DFT results

two-layer pseudowollastonite (CaSiO3) in C2/c, #15, (10-1) surface | band alignment in G0W0 (on r2SCAN's bands) | ionisation energy by G0W0 at the most stable face 9.68 eV | electron affinity by G0W0 at the most stable face 1.71 eV
monoclinic TlBiF4 (001) in P2_1/m, #11 | band alignment in G0W0 (on r2SCAN's bands) | ionisation energy by G0W0 at the most stable face 7.71 eV | electron affinity by G0W0 at the most stable face 1.68 eV